Task: estimate the GGA-PBEsol result for N1 O2 Y1 Zr1 [#24].
Answer: lowest optical phonon at the zone centre (negative if imaginary) -45.01 cm⁻¹, mean electronic relative permittivity 6.220 and long-wavelength refractive index (mean over directions) 2.494

Q: What does GGA-PBEsol give for ordered TlCd0.5Zn0.5F3 [#225]?
A: The lowest optical phonon at the zone centre (negative if imaginary) is -31.33 cm⁻¹.

Q: What does GGA-PBEsol give for ordered Sn0.25Si0.75O2 [#5]?
A: The lowest optical phonon at the zone centre (negative if imaginary) is 62.19 cm⁻¹, the mean electronic relative permittivity is 2.524 and the long-wavelength refractive index (mean over directions) is 1.589.

Q: What does MACE-MPA-0 (machine-learned potential) give for ordered Ga0.5Al0.5Sb [#8]?
A: The lowest optical phonon at the zone centre (negative if imaginary) is 48.14 cm⁻¹.

Task: estimate the MACE-MPA-0 (machine-learned potential) result for Ca1 Ni1 Sc2 [#123].
Answer: lowest optical phonon at the zone centre (negative if imaginary) 88.07 cm⁻¹

Q: What does LDA give for Ge1 Mn1 Ru1 [#194]?
A: The lowest optical phonon at the zone centre (negative if imaginary) is -100.8 cm⁻¹.

Q: What does r2SCAN+D3(BJ) give for C6H2B2Cl2O4 [#2] (at 2 GPa)?
A: The lowest optical phonon at the zone centre (negative if imaginary) is 78.95 cm⁻¹.

Task: estimate the PET-OMat-S (machine-learned potential) result for Ca8Ni3Pt [Pm].
Answer: lowest optical phonon at the zone centre (negative if imaginary) 23.50 cm⁻¹